Computed values

compound; symmetry; case; method; density of states within about 0.2 eV of the Fermi energy [states/eV per atom]
hexagonal NbCuSe2; P63mc; (11-20) surface, 7.0 Å thick layer; PBEsol; 0.282